Relaxed structures from a DFT study of the reaction Ge-H* + GaMe3 → Ge-Me* + GaHMe2 (ligand's swap with surface hydrogen) on Ge(100)-(2×1), with one H on each dimer atom

They can include metastable forms and reference structures, such as a clean host or a free molecule. Learned potentials proposed many of the starting structures, and made any amorphous part.

A slab (C3GaGe56H33), relaxed in r2SCAN+rVV10 with the first 32 atoms held:
93
Lattice="11.3135 0 0 0 11.3135 0 0 0 27.5" pbc="T T F"
H 3.677 0.849 6.007
H 9.331 0.846 6
H 4.808 1.98 6.007
H 10.467 1.982 6
H 0.846 3.674 6
H 6.505 3.677 6.007
H 1.982 4.811 6
H 7.637 4.808 6.007
H 3.674 6.503 6
H 9.334 6.505 6.007
H 4.811 7.639 6
H 10.465 7.637 6.007
H 0.849 9.334 6.007
H 6.503 9.331 6
H 1.98 10.465 6.007
H 7.639 10.467 6
Ge 2.828 0 6.937
Ge 8.485 0 6.937
Ge 0 2.828 6.937
Ge 5.657 2.828 6.937
Ge 2.828 5.657 6.937
Ge 8.485 5.657 6.937
Ge 0 8.485 6.937
Ge 5.657 8.485 6.937
Ge 1.414 1.414 8.352
Ge 7.071 1.414 8.352
Ge 4.243 4.243 8.352
Ge 9.899 4.243 8.352
Ge 1.414 7.071 8.352
Ge 7.071 7.071 8.352
Ge 4.243 9.899 8.352
Ge 9.899 9.899 8.352
Ge 11.29 0.021 9.757
Ge 2.807 2.85 9.757
Ge 8.507 2.806 9.757
Ge 0.022 5.635 9.759
Ge 5.635 5.68 9.757
Ge 2.851 8.464 9.757
Ge 8.463 8.507 9.759
Ge 5.68 11.29 9.759
Ge 4.243 1.413 11.082
Ge 7.07 4.243 11.082
Ge 9.898 7.072 11.087
Ge 1.414 9.9 11.082
Ge 9.895 1.41 11.252
Ge 1.415 4.242 11.252
Ge 4.247 7.075 11.252
Ge 7.072 9.898 11.257
Ge 5.659 2.827 12.442
Ge 8.482 5.657 12.447
Ge 0.001 8.487 12.447
Ge 2.829 11.312 12.443
Ge 8.48 0.001 12.721
Ge 11.312 2.822 12.705
Ge 2.835 5.659 12.705
Ge 5.656 8.491 12.722
Ge 1.493 1.33 13.993
Ge 6.981 1.498 14.01
Ge 4.327 4.164 13.993
Ge 9.815 4.312 13.993
Ge 7.14 6.979 14.012
Ge 1.346 7.156 13.993
Ge 9.991 9.83 14.012
Ge 4.158 9.989 14.01
Ge 3.346 2.311 15.247
Ge 10.812 6.159 15.243
Ge 9.05 7.92 15.217
Ge 5.106 0.551 15.264
Ge 7.959 3.353 15.265
Ge 6.189 5.109 15.268
Ge 2.304 9.012 15.266
Ge 0.547 10.782 15.269
H 5.736 8.789 16.385
H 8.198 11.235 16.395
H 5.455 0.202 16.715
H 2.965 2.691 16.687
H 8.344 2.983 16.705
H 5.805 5.468 16.711
H 11.166 5.804 16.696
H 8.741 8.232 16.715
H 2.673 8.627 16.706
H 0.187 11.166 16.711
C 5.872 8.682 17.465
C 8.288 11.099 17.476
H 5.715 7.636 17.731
H 9.33 11.259 17.757
H 7.689 0.571 17.947
H 5.085 9.272 17.944
Ga 7.639 9.329 18.055
H 8.366 7.334 19.526
C 8.55 8.409 19.536
H 9.628 8.581 19.524
H 8.166 8.801 20.483

A slab (C3GaGe56H33), relaxed in r2SCAN+rVV10 with the first 32 atoms held:
93
Lattice="11.3135 0 0 0 11.3135 0 0 0 27.5" pbc="T T F"
H 3.677 0.849 6.007
H 9.331 0.846 6
H 4.808 1.98 6.007
H 10.467 1.982 6
H 0.846 3.674 6
H 6.505 3.677 6.007
H 1.982 4.811 6
H 7.637 4.808 6.007
H 3.674 6.503 6
H 9.334 6.505 6.007
H 4.811 7.639 6
H 10.465 7.637 6.007
H 0.849 9.334 6.007
H 6.503 9.331 6
H 1.98 10.465 6.007
H 7.639 10.467 6
Ge 2.828 0 6.937
Ge 8.485 0 6.937
Ge 0 2.828 6.937
Ge 5.657 2.828 6.937
Ge 2.828 5.657 6.937
Ge 8.485 5.657 6.937
Ge 0 8.485 6.937
Ge 5.657 8.485 6.937
Ge 1.414 1.414 8.352
Ge 7.071 1.414 8.352
Ge 4.243 4.243 8.352
Ge 9.899 4.243 8.352
Ge 1.414 7.071 8.352
Ge 7.071 7.071 8.352
Ge 4.243 9.899 8.352
Ge 9.899 9.899 8.352
Ge 11.29 0.022 9.758
Ge 8.508 2.804 9.755
Ge 2.807 2.851 9.759
Ge 0.023 5.636 9.758
Ge 5.634 5.678 9.758
Ge 2.848 8.463 9.756
Ge 8.464 8.508 9.758
Ge 5.68 11.293 9.757
Ge 4.246 1.415 11.083
Ge 7.069 4.236 11.08
Ge 9.901 7.074 11.084
Ge 1.414 9.9 11.083
Ge 9.898 1.414 11.254
Ge 1.414 4.243 11.255
Ge 4.238 7.07 11.251
Ge 7.075 9.904 11.254
Ge 2.832 0 12.44
Ge 8.488 5.648 12.435
Ge 5.659 2.826 12.451
Ge 0.001 8.488 12.451
Ge 8.483 0.007 12.722
Ge -0.001 2.828 12.712
Ge 2.828 5.657 12.716
Ge 5.651 8.491 12.702
Ge 1.501 1.332 13.994
Ge 6.988 1.5 14.021
Ge 4.325 4.16 14.003
Ge 9.813 4.321 14.003
Ge 7.136 6.978 13.974
Ge 1.335 7.156 14.008
Ge 9.993 9.836 14.013
Ge 4.162 9.984 13.999
Ge 9.017 7.936 15.202
Ge 5.12 0.53 15.269
Ge 3.357 2.297 15.26
Ge 7.953 3.366 15.275
Ge 6.186 5.129 15.262
Ge 10.788 6.178 15.263
Ge 2.307 9.016 15.264
Ge 0.552 10.789 15.27
H 8.424 11.185 16.458
H 5.475 0.141 16.712
H 2.974 2.673 16.701
H 8.331 3.007 16.718
H 5.81 5.527 16.699
H 11.136 5.825 16.718
H 8.559 8.262 16.654
H 2.688 8.641 16.706
H 0.202 11.182 16.71
C 8.584 11.256 17.54
H 9.442 0.597 17.698
H 11.269 8.762 17.723
H 7.697 0.42 17.963
Ga 8.858 9.463 18.324
H 6.4 8.705 18.499
C 10.681 8.786 18.644
H 10.675 7.782 19.069
C 7.298 8.544 19.098
H 7.463 7.47 19.201
H 11.213 9.446 19.336
H 7.101 8.947 20.096

A slab (C3GaGe56H33), relaxed in r2SCAN+rVV10 with the first 32 atoms held:
93
Lattice="11.3135 0 0 0 11.3135 0 0 0 27.5" pbc="T T F"
H 3.677 0.849 6.007
H 9.331 0.846 6
H 4.808 1.98 6.007
H 10.467 1.982 6
H 0.846 3.674 6
H 6.505 3.677 6.007
H 1.982 4.811 6
H 7.637 4.808 6.007
H 3.674 6.503 6
H 9.334 6.505 6.007
H 4.811 7.639 6
H 10.465 7.637 6.007
H 0.849 9.334 6.007
H 6.503 9.331 6
H 1.98 10.465 6.007
H 7.639 10.467 6
Ge 2.828 0 6.937
Ge 8.485 0 6.937
Ge 0 2.828 6.937
Ge 5.657 2.828 6.937
Ge 2.828 5.657 6.937
Ge 8.485 5.657 6.937
Ge 0 8.485 6.937
Ge 5.657 8.485 6.937
Ge 1.414 1.414 8.352
Ge 7.071 1.414 8.352
Ge 4.243 4.243 8.352
Ge 9.899 4.243 8.352
Ge 1.414 7.071 8.352
Ge 7.071 7.071 8.352
Ge 4.243 9.899 8.352
Ge 9.899 9.899 8.352
Ge 11.291 0.022 9.758
Ge 8.508 2.806 9.757
Ge 2.806 2.851 9.759
Ge 0.021 5.635 9.759
Ge 5.635 5.679 9.758
Ge 2.851 8.463 9.757
Ge 8.463 8.507 9.759
Ge 5.679 11.291 9.757
Ge 4.243 1.413 11.083
Ge 7.069 4.24 11.082
Ge 9.899 7.071 11.087
Ge 1.417 9.901 11.081
Ge 9.899 1.415 11.254
Ge 1.412 4.244 11.255
Ge 4.242 7.071 11.253
Ge 7.07 9.9 11.256
Ge 2.831 -0.001 12.445
Ge 5.658 2.825 12.445
Ge 8.483 5.652 12.445
Ge 0.005 8.486 12.444
Ge 8.481 0.005 12.715
Ge -0.001 2.827 12.715
Ge 2.829 5.657 12.714
Ge 5.652 8.489 12.715
Ge 1.499 1.331 14
Ge 6.986 1.5 14.01
Ge 4.324 4.156 13.997
Ge 9.811 4.319 14.006
Ge 7.139 6.978 13.998
Ge 1.337 7.159 14.005
Ge 9.992 9.83 13.997
Ge 4.157 9.984 14.009
Ge 9.031 7.939 15.216
Ge 5.126 0.531 15.27
Ge 3.36 2.296 15.262
Ge 7.95 3.361 15.277
Ge 6.178 5.12 15.267
Ge 10.797 6.173 15.259
Ge 2.297 9.02 15.276
Ge 0.536 10.789 15.269
H 8.599 8.374 16.649
H 5.503 0.152 16.712
H 2.978 2.68 16.701
H 8.329 2.979 16.716
H 5.769 5.507 16.696
H 11.178 5.798 16.697
H 2.681 8.64 16.715
H 0.149 11.194 16.699
H 0.17 7.969 17.951
H 9.198 5.472 18.143
H 7.492 5.939 18.287
H 11.024 9.599 18.476
Ga 8.988 8.012 18.648
H 6.627 9.07 18.646
H 7.866 10.339 18.585
C 8.494 6.106 18.686
C 10.887 8.534 18.67
C 7.608 9.371 19.017
H 8.488 5.764 19.726
H 11.303 8.323 19.66
H 7.522 9.508 20.099

A slab (C3GaGe56H33), relaxed in r2SCAN+rVV10 with the first 32 atoms held:
93
Lattice="11.3135 0 0 0 11.3135 0 0 0 27.5" pbc="T T F"
H 3.677 0.848 6.007
H 9.331 0.846 6
H 4.808 1.98 6.007
H 10.467 1.982 6
H 0.846 3.674 6
H 6.505 3.677 6.007
H 1.982 4.811 6
H 7.637 4.808 6.007
H 3.674 6.503 6
H 9.334 6.505 6.007
H 4.811 7.639 6
H 10.465 7.637 6.007
H 0.848 9.334 6.007
H 6.503 9.331 6
H 1.98 10.465 6.007
H 7.639 10.467 6
Ge 2.828 0 6.937
Ge 8.485 0 6.937
Ge 0 2.828 6.937
Ge 5.657 2.828 6.937
Ge 2.828 5.657 6.937
Ge 8.485 5.657 6.937
Ge 0 8.485 6.937
Ge 5.657 8.485 6.937
Ge 1.414 1.414 8.352
Ge 7.071 1.414 8.352
Ge 4.243 4.243 8.352
Ge 9.899 4.243 8.352
Ge 1.414 7.071 8.352
Ge 7.071 7.071 8.352
Ge 4.243 9.899 8.352
Ge 9.899 9.899 8.352
Ge 11.291 0.021 9.757
Ge 8.507 2.805 9.757
Ge 2.807 2.85 9.758
Ge 0.021 5.635 9.757
Ge 5.635 5.679 9.757
Ge 2.852 8.464 9.757
Ge 8.462 8.508 9.759
Ge 5.679 11.291 9.759
Ge 4.244 1.413 11.085
Ge 7.072 4.243 11.081
Ge 9.899 7.072 11.082
Ge 1.415 9.899 11.081
Ge 9.895 1.41 11.252
Ge 1.414 4.243 11.252
Ge 4.247 7.075 11.252
Ge 7.07 9.9 11.257
Ge 5.659 2.829 12.445
Ge 8.484 5.658 12.442
Ge 0 8.487 12.442
Ge 2.828 11.312 12.445
Ge 11.308 2.826 12.704
Ge 2.831 5.663 12.704
Ge 5.663 8.483 12.721
Ge 8.487 11.308 12.72
Ge 1.484 1.329 13.993
Ge 7.002 1.507 14.008
Ge 4.328 4.173 13.992
Ge 9.816 4.322 13.991
Ge 7.161 6.986 14.01
Ge 1.336 7.155 13.992
Ge 9.984 9.81 14.009
Ge 4.15 9.969 14.009
Ge 5.093 0.564 15.213
Ge 3.332 2.326 15.242
Ge 10.796 6.175 15.246
Ge 7.955 3.374 15.266
Ge 6.184 5.13 15.266
Ge 9.036 7.935 15.262
Ge 2.282 9.016 15.267
Ge 0.526 10.786 15.266
H 5.927 8.571 16.382
H 8.401 11.028 16.404
H 5.408 0.251 16.709
H 2.98 2.678 16.696
H 8.34 3.012 16.707
H 5.799 5.498 16.706
H 11.175 5.794 16.687
H 8.689 8.286 16.713
H 2.645 8.633 16.709
H 0.157 11.171 16.706
C 5.856 8.688 17.467
C 8.264 11.111 17.487
H 8.425 0.838 17.774
H 4.823 8.508 17.766
H 6.476 7.904 17.911
H 9.05 10.509 17.952
Ga 6.493 10.459 18.057
C 5.552 0.059 19.525
H 4.472 11.236 19.46
H 5.771 1.127 19.551
H 5.879 10.944 20.477

A slab (CGe56H26), relaxed in r2SCAN+rVV10 with the first 32 atoms held:
83
Lattice="11.3135 0 0 0 11.3135 0 0 0 27.5" pbc="T T F"
H 3.677 0.848 6.007
H 9.331 0.846 6
H 4.808 1.98 6.007
H 10.467 1.982 6
H 0.846 3.674 6
H 6.505 3.677 6.007
H 1.982 4.811 6
H 7.637 4.808 6.007
H 3.674 6.503 6
H 9.334 6.505 6.007
H 4.811 7.639 6
H 10.465 7.637 6.007
H 0.848 9.334 6.007
H 6.503 9.331 6
H 1.98 10.465 6.007
H 7.639 10.467 6
Ge 2.828 0 6.937
Ge 8.485 0 6.937
Ge 0 2.828 6.937
Ge 5.657 2.828 6.937
Ge 2.828 5.657 6.937
Ge 8.485 5.657 6.937
Ge 0 8.485 6.937
Ge 5.657 8.485 6.937
Ge 1.414 1.414 8.352
Ge 7.071 1.414 8.352
Ge 4.243 4.243 8.352
Ge 9.899 4.243 8.352
Ge 1.414 7.071 8.352
Ge 7.071 7.071 8.352
Ge 4.243 9.899 8.352
Ge 9.899 9.899 8.352
Ge 11.291 0.022 9.758
Ge 8.507 2.807 9.758
Ge 2.806 2.851 9.757
Ge 0.022 5.635 9.758
Ge 5.635 5.679 9.758
Ge 2.85 8.463 9.758
Ge 8.463 8.507 9.758
Ge 5.679 11.291 9.758
Ge 4.243 1.414 11.082
Ge 7.072 4.244 11.083
Ge 9.9 7.071 11.082
Ge 1.413 9.898 11.083
Ge 9.899 1.415 11.253
Ge 1.414 4.242 11.254
Ge 4.241 7.071 11.253
Ge 7.071 9.899 11.254
Ge 2.828 -0.001 12.443
Ge 5.657 2.828 12.443
Ge 8.486 5.658 12.445
Ge -0.001 8.484 12.445
Ge -0.001 2.829 12.713
Ge 2.828 5.657 12.714
Ge 5.658 8.482 12.712
Ge 8.488 11.312 12.712
Ge 1.497 1.331 14
Ge 6.99 1.497 13.999
Ge 4.326 4.16 14
Ge 9.819 4.328 14.003
Ge 7.161 6.994 14.003
Ge 1.329 7.151 14.003
Ge 9.976 9.809 14.002
Ge 4.16 9.98 13.999
Ge 5.126 0.531 15.256
Ge 3.36 2.297 15.259
Ge 7.954 3.361 15.258
Ge 6.19 5.128 15.255
Ge 10.775 6.196 15.261
Ge 9.006 7.964 15.291
Ge 2.296 9.016 15.258
Ge 0.529 10.78 15.255
H 5.503 0.154 16.701
H 2.985 2.672 16.703
H 8.33 2.983 16.702
H 5.81 5.497 16.701
H 11.159 5.811 16.703
H 2.674 8.641 16.702
H 0.158 11.16 16.701
C 8.509 8.463 17.127
H 7.745 9.24 17.095
H 8.118 7.593 17.653
H 9.385 8.841 17.655

A slab (CGe56H26), relaxed in r2SCAN+rVV10 with the first 32 atoms held:
83
Lattice="11.3135 0 0 0 11.3135 0 0 0 27.5" pbc="T T F"
H 3.677 0.849 6.007
H 9.331 0.846 6
H 4.808 1.98 6.007
H 10.467 1.982 6
H 0.846 3.674 6
H 6.505 3.677 6.007
H 1.982 4.811 6
H 7.637 4.808 6.007
H 3.674 6.503 6
H 9.334 6.505 6.007
H 4.811 7.639 6
H 10.465 7.637 6.007
H 0.849 9.334 6.007
H 6.503 9.331 6
H 1.98 10.465 6.007
H 7.639 10.467 6
Ge 2.828 0 6.937
Ge 8.485 0 6.937
Ge 0 2.828 6.937
Ge 5.657 2.828 6.937
Ge 2.828 5.657 6.937
Ge 8.485 5.657 6.937
Ge 0 8.485 6.937
Ge 5.657 8.485 6.937
Ge 1.414 1.414 8.352
Ge 7.071 1.414 8.352
Ge 4.243 4.243 8.352
Ge 9.899 4.243 8.352
Ge 1.414 7.071 8.352
Ge 7.071 7.071 8.352
Ge 4.243 9.899 8.352
Ge 9.899 9.899 8.352
Ge 11.291 0.022 9.758
Ge 8.507 2.807 9.758
Ge 2.806 2.851 9.758
Ge 0.023 5.634 9.757
Ge 5.635 5.679 9.758
Ge 2.85 8.463 9.758
Ge 8.463 8.508 9.758
Ge 5.679 11.291 9.758
Ge 4.242 1.414 11.083
Ge 7.072 4.245 11.083
Ge 9.9 7.071 11.081
Ge 1.412 9.898 11.084
Ge 9.899 1.415 11.253
Ge 1.415 4.243 11.254
Ge 4.242 7.071 11.253
Ge 7.07 9.9 11.254
Ge 2.827 -0.001 12.444
Ge 5.657 2.83 12.443
Ge 8.487 5.659 12.445
Ge 11.312 8.483 12.445
Ge 8.487 -0.001 12.712
Ge -0.001 2.829 12.713
Ge 2.828 5.658 12.713
Ge 5.657 8.483 12.713
Ge 1.496 1.332 14.001
Ge 6.99 1.498 13.999
Ge 4.326 4.161 14.001
Ge 9.819 4.328 14.003
Ge 7.164 6.997 14.002
Ge 1.329 7.152 14.003
Ge 9.974 9.807 14.002
Ge 4.159 9.981 14
Ge 5.126 0.532 15.256
Ge 3.36 2.298 15.259
Ge 7.954 3.363 15.258
Ge 6.191 5.131 15.254
Ge 10.773 6.197 15.26
Ge 9.003 7.968 15.303
Ge 2.294 9.017 15.259
Ge 0.526 10.781 15.255
H 5.504 0.155 16.7
H 2.984 2.673 16.704
H 8.331 2.985 16.702
H 5.812 5.501 16.701
H 11.156 5.814 16.703
H 2.67 8.642 16.704
H 0.155 11.159 16.701
C 8.502 8.47 17.147
H 7.448 8.251 17.312
H 8.676 9.535 17.296
H 9.102 7.905 17.859

A molecule (C2GaH7), relaxed in r2SCAN+rVV10:
10
C2GaH7
H -0.596 -0.185 -2.181
Ga -0.177 -0.077 -0.683
C -1.439 -0.644 0.698
H -2.288 0.045 0.719
H -0.994 -0.664 1.693
H -1.846 -1.632 0.473
C 1.575 0.664 -0.235
H 2.355 0.251 -0.877
H 1.563 1.743 -0.414
H 1.846 0.499 0.807
